DFT-HSE06 gives an O vacancy with 2 N in place of 2 O beside it near the interface of Al2O3 on As-terminated In0.5Ga0.5As(001) (1.0 Å into the amorphous Al2O3 from interface 1, the upper As-terminated (001) face of In0.5Ga0.5As against Al2O3) (remark: one site in one model; this method missed its lab check) an isotropic 27Al hyperfine splitting constant of the atom bearing the most spin density, in the -1 charge state of 230.1 MHz.